First-principles data

| Compound | Symmetry | Method | Remark | Alloy formation enthalpy from the P63/mmc parent compounds PdSe and NiSe [meV atom⁻¹] |
|---|---|---|---|---|
| PdNiSe₂ | Pnnm, #58 | vdW-DF3-opt1 | doubtful: it includes the strain energy of another functional's geometry | 21.34 |